Calculated properties

We ran r2SCAN on Ti<sub>2</sub>Ta<sub>3</sub>B<sub>6</sub> [Cmmm, No. 65] and found that its elastic constant (C11) is 597 GPa, its elastic constant (C12) is 105 GPa, its elastic constant (C13) is 162 GPa, its elastic constant (C22) is 574 GPa, its elastic constant (C23) is 136 GPa and its elastic constant (C33) is 507 GPa.